Crystal	Space group	System	Method	Remark	Result
the reaction Al(N(CH3)2)* → Al* + N(CH3)2* on Al-terminated Ni2Al3(10-11)	-	-	optB88-vdW//rev-vdW-DF2	this method puts whole depositions too far uphill	reaction energy (each species adsorbed separately) -0.52 eV
ordered Hf0.5Zr0.5O2	Pc	complex formed by an O monovacancy and an O monovacancy, on the O site with 2 Hf + 2 Zr neighbours at a mean 2.19 Å and the O site with 2 Hf + 2 Zr neighbours at a mean 2.19 Å, net spin 1 μB at charge +1 and 0 μB at charge 0, metastable configuration at charge +1	DD-r²SCAN	the host also self-traps holes; such values missed their lab check	vertical emission energy if radiative (hole capture at charge 0) 3.55 eV; vertical photoionization energy (hole release from charge +1) 5.13 eV
AlN(0001), with three F for every four top Al atoms	-	surface Al atom (bonded to 3 N and F; 1.8 Å below the adsorbate-free surface's top heavy atom) beside intact adsorbed BCl3, coverage 1.00 per nm²	PBEsol ΔSCF on r²SCAN+rVV10 geometries	its lab check passed, but had no case like this; the slab has an unscreened polarization field; the slab's own field lowers the top's lines by roughly 0.55 eV against the substrate's; a bond of the surface opens	core-level Al 2p3/2 binding-energy shift (relative to the substrate's own line) 0.86 eV
Q³ α-cristobalite SiO2(101) surface (4.9 SiOH nm⁻²)	-	band of the Si-O stretch of O bonded to Hf and Si (mixed with the Hf-O stretch of O bonded to Hf and Si; one mode per cell) at the reacting site after the step O-HfBr3* + H2S → O-HfBr2(SH)* + HBr (earlier: HfBr4 binds at O-H and loses Br as HBr), cell area 1.6 nm²	rev-vdW-DF2	not checked against measurements; the product may have lower forms	infrared intensity (per cell, field normal to the surface) 310 km/mol
amorphous In-Ga-Zn-O (In:Ga:Zn = 2:1:3)	-	In atom (neighbours O at 2.04, 2.15, 2.22 and 2.24 Å; H at 1.78 Å; nearest metal Ga at 3.07 Å; 1.78 Å from the defect) at an O vacancy holding one H (charge -1; as H on metal; the missing O was bonded to 2 In and 1 Ga; nearest metals In at 1.9 Å, Ga at 1.9 Å, In at 2.4 Å, Zn at 2.6 Å and Zn at 3.3 Å)	LAK ΔSCF on r²SCAN geometries	not checked against measurements; a learned potential made the glass; it may ionize in a larger cell; metals trap two of the electrons, and in HSE06 such forms are almost never as stable as charge +1; without the cell's charged background, about 0.2 eV higher per unit of positive charge	core-level In 3d binding-energy shift (relative to its element's mean in the defect-free film) -0.40 eV
gaseous SiMe2(NMe2)	-	name: (dimethylamido)dimethylsilicon	binary-encounter-Bethe (BEB) theory on G0W0 levels//ωB97X-D3(BJ)	not checked against measurements	electron energy at the peak of the ionization cross section 69 eV
SiC	P63mc	interstitial F at the Si core of the basal 90° Shockley partial, 4H polytype, Burgers vector 1/3⟨1-100⟩, line along ⟨11-20⟩, glide plane (0001), core structure: glide set, with the double-period reconstruction, one defect per 12.3 Å of line	r²SCAN	this method missed its lab check in Si	binding energy to the dislocation (positive if they attract, Fermi level 0.48 eV above the valence band) 4.16 eV; binding energy to the dislocation (positive if they attract, Fermi level 2.4 eV above the valence band) 1.83 eV
Pt(111)/Pca2_1-Hf0.5Zr0.5O2(111)/Pt(111) junction in short circuit	-	6 cation planes thick, ordered alloy, fcc Pt strained to fit the film, abrupt single-domain model, polarization counted from cubic fluorite, polarized from bottom to top, with one O vacancy just under cation plane 3 from the bottom (by its place in the cubic fluorite), on a site that is threefold in the bulk, one per 45 Å², neutral cell, planes counted from the interface that the polarization points away from	r²SCAN+rVV10	not checked against measurements; an electrode reconstructed; the defect may be spread over several sites	mean cation Bader charge in cation plane 1 2.56 e; mean cation Bader charge in cation plane 2 2.67 e; mean cation Bader charge in cation plane 3 2.67 e; mean cation Bader charge in cation plane 4 2.68 e; mean cation Bader charge in cation plane 5 2.67 e; mean cation Bader charge in cation plane 6 2.58 e